With r2SCAN meta-GGA, we obtain for Al2 Pd3 Y3 (#193) an absorption cross section per unit volume of a small sphere in water from 400 to 700 nm of 20 μm²/μm³ and an absorption cross section per unit volume of a small sphere in water from 700 to 1350 nm of 6.5 μm²/μm³.
Calculations on Co1 O8 Se2 Sr1 (#148) with r²SCAN+U yield a dNN(Se–O) of 1.65 angstrom, a dNN(Co–O) of 2.10 angstrom and a dNN(Sr–O) of 2.88 angstrom.
With r2SCAN meta-GGA, we obtain for NaZn3(CO3)4 (R32) a ΔEf of -1.5 eV/atom.
With r²SCAN+rVV10, we obtain for Ba2 In1 N1 (#63) an imaginary part of the dielectric constant due to interband transitions at 0.5 eV of 22, an imaginary part of the dielectric constant due to interband transitions at 0.75 eV of 12, an imaginary part of the dielectric constant due to interband transitions at 1 eV of 8.5, an imaginary part of the dielectric constant due to interband transitions at 1.25 eV of 8.8, an imaginary part of the dielectric constant due to interband transitions at 1.5 eV of 9.2 and an imaginary part of the dielectric constant due to interband transitions at 2 eV of 15.